Computed values

Ba3SiO5 in I4/mcm by r2SCAN with the gap of HSE06, with independent particles => highest principal long-wave refractive index 1.85, energy of the single oscillator that stands for its dispersion 10.7 eV
CaCdO$_{2}$ in P4/mmm by r2SCANh => volume 13.3 Å³/atom
Cr$_{2}$Cu$_{5}$O$_{10}$ in P$\bar{1}$ by Boltzmann equation in r2SCAN+U (remark: without scattering by spins) => ratio of the best direction's lattice thermal conductivity to the worst's at 300 K by the Boltzmann equation in r2SCAN+U 1.90, lattice thermal conductivity in its worst direction at 300 K by the Boltzmann equation in r2SCAN+U 2.11 W/(m K), mean lattice thermal conductivity in r2SCAN+U at 300 K 2.80 W/(m K)
GaGeLi in P6$_{3}$mc by r2SCAN+rVV10 => formation energy -0.32 eV/atom
Ga$_{4}$GeSb$_{2}$Se in I$\bar{4}$2m by hybrid DFT (HSE06) => least vertical distance from the electrons' band to the next, near its edge, in HSE06, up to 5 eV 0.97 eV
(101)-oriented chalcopyrite InLiSe$_{2}$ surface by r2SCAN+rVV10 => surface energy 0.58 J/m2
(10$\bar{1}$1)-oriented Ca$_{3}$F$_{2}$Nb$_{4}$O$_{12}$ surface in R$\bar{3}$m by DFT (r2SCAN) => surface energy 0.99 J/m2
Mn2CoSn3 in Cmmm, (041) surface by DFT (r2SCAN) => surface energy 1.00 J/m2